Computed values

[r²SCAN] Nb2V3Ga in R-3m, No. 166: imaginary part of the interband dielectric function at 3 eV = 18, imaginary part of the interband dielectric function at 5 eV = 12
[r²SCAN] CuGa3Cr8Se16 in P-4m2: D(EF) = 0.24 per eV per atom